First-principles data

orthorhombic Al2InGaN2As2 [Cmm2] was studied in PBE (remark: doubtful: the cell and its end members may not have kept one structure), where its ΔH_mix relative to In3GaN2As2 (Cmm2) and Al3GaN2As2 (Cmm2) equals 2.093 meV atom⁻¹.